Simulation summary

According to DD-r2SCANH, H$_2$HgNCl (space group Pmma, no. 51) (uniaxial [010] strain of +0.5%) has a calculated band gap of 4.99 eV. At the HSEsol level, LuSbCl6 (space group C2) shows a calculated band gap of 4.41 eV. At the DFT-r2SCAN level, Mo$_2$Ru$_4$CuAl (space group R$\bar{3}$m, no. 166) shows a resistivity ρ at 300 K of 34.3 uOhm cm. According to DFT-HSE06, Ni2GaZn (space group P63/mmc) (remark: doubtful: it includes the strain energy of another functional's geometry) has a ΔE$_f$ of -0.24 eV atom⁻¹.